- LiBa2LaTe4 in P2/m: r²SCAN+rVV10 shifted to the HSE06 gap long-wavelength refractive index 2.52, ε∞ 6.37, 589 nm refractive index 2.88, double refraction at long wavelengths 0.076, birefringence at 589 nm 0.113, lowest photon energy with direct absorption coefficient α_dir ≥ 1 μm⁻¹ 2.31 eV
- CoCrPaO6 in P-1: r²SCAN+U shifted to the HSE06 gap long-wavelength refractive index 2.37, ε∞ 5.62, 589 nm refractive index 2.58, double refraction at long wavelengths 0.192, birefringence at 589 nm 0.228, lowest photon energy with direct absorption coefficient α_dir ≥ 1 μm⁻¹ 2.21 eV
- VOBr₂ in Immm, no. 71: r²SCAN+U+rVV10 shifted to the HSE06 gap long-wavelength refractive index 2.82, ε∞ 7.96, 589 nm refractive index 3.24, double refraction at long wavelengths 0.886, birefringence at 589 nm 1.844, lowest photon energy with direct absorption coefficient α_dir ≥ 1 μm⁻¹ 1.10 eV
- Cd₃CaCs₄Br₁₂ in Im3̄m, no. 229: r²SCAN+rVV10 shifted to the HSE06 gap long-wavelength refractive index 1.87, ε∞ 3.49, 589 nm refractive index 1.92, Vd 21, lowest photon energy with direct absorption coefficient α_dir ≥ 1 μm⁻¹ 3.35 eV, calculated energy difference ΔE (absorption onset minus band gap) 0.43 eV
- PbBa₃O₄ in C2/m, no. 12: r²SCAN shifted to the HSE06 gap + SOC long-wavelength refractive index 2.11, ε∞ 4.44, 589 nm refractive index 2.19, double refraction at long wavelengths 0.036, birefringence at 589 nm 0.044, Vd 16
- CrCmPoO₆ in P3̄1c, no. 163: r²SCAN shifted to the HSE06 gap long-wavelength refractive index 2.56, ε∞ 6.57, 589 nm refractive index 3.85, double refraction at long wavelengths 0.494, birefringence at 589 nm 2.193, lowest photon energy with direct absorption coefficient α_dir ≥ 1 μm⁻¹ 1.73 eV
- MoTiMnO₆ in P4₂nm, no. 102: r²SCAN+U shifted to the HSE06 gap long-wavelength refractive index 2.91, ε∞ 8.48, 589 nm refractive index 2.77, double refraction at long wavelengths 0.016, birefringence at 589 nm 0.951, lowest photon energy with direct absorption coefficient α_dir ≥ 1 μm⁻¹ 1.53 eV
- NaH₂SI in Pmma, no. 51: r²SCAN+rVV10 shifted to the HSE06 gap long-wavelength refractive index 1.77, ε∞ 3.15, 589 nm refractive index 1.82, double refraction at long wavelengths 0.141, birefringence at 589 nm 0.161, Vd 25
- C₂₂H₂₂N₂O₆ in P1̄, no. 2: r²SCAN+rVV10 shifted to the HSE06 gap long-wavelength refractive index 1.72, ε∞ 2.96, 589 nm refractive index 1.76, double refraction at long wavelengths 0.239, birefringence at 589 nm 0.265, Vd 29
- VPaLiS₄ in Imma, no. 74: r²SCAN shifted to the HSE06 gap long-wavelength refractive index 2.60, ε∞ 6.75, 589 nm refractive index 3.19, double refraction at long wavelengths 0.167, birefringence at 589 nm 0.405, lowest photon energy with direct absorption coefficient α_dir ≥ 1 μm⁻¹ 1.98 eV
- C8H8N2OS in P-1: r²SCAN+rVV10 shifted to the HSE06 gap long-wavelength refractive index 1.92, ε∞ 3.68, 589 nm refractive index 2.00, double refraction at long wavelengths 0.643, birefringence at 589 nm 0.776, Vd 14
- AlKH₂ in Cmcm, no. 63: r²SCAN shifted to the HSE06 gap long-wavelength refractive index 2.22, ε∞ 4.93, 589 nm refractive index 2.82, double refraction at long wavelengths 0.835, birefringence at 589 nm 2.132, lowest photon energy with direct absorption coefficient α_dir ≥ 1 μm⁻¹ 1.77 eV
- CoBa₂F₆ in C2/m, no. 12: r²SCAN+U shifted to the HSE06 gap long-wavelength refractive index 1.56, ε∞ 2.45, 589 nm refractive index 1.57, double refraction at long wavelengths 0.011, birefringence at 589 nm 0.012, Vd 82
- BiGeTe₃ in P3̄1m, no. 162: r²SCAN+rVV10 shifted to the HSE06 gap long-wavelength refractive index 3.92, ε∞ 15.4, 589 nm refractive index 5.11, double refraction at long wavelengths 0.174, birefringence at 589 nm 1.026, lowest photon energy with direct absorption coefficient α_dir ≥ 1 μm⁻¹ 1.12 eV
- MnAgNaBr₆ in P312, no. 149: r²SCAN+U+rVV10 shifted to the HSE06 gap long-wavelength refractive index 3.20, ε∞ 10.2, 589 nm refractive index 2.11, double refraction at long wavelengths 0.564, birefringence at 589 nm 0.151, lowest photon energy with direct absorption coefficient α_dir ≥ 1 μm⁻¹ 0.73 eV
- V₃Sr₅O₁₃ in P6₃/m, no. 176: r²SCAN shifted to the HSE06 gap long-wavelength refractive index 1.84, ε∞ 3.37, 589 nm refractive index 1.87, double refraction at long wavelengths 0.009, birefringence at 589 nm 0.012, Vd 33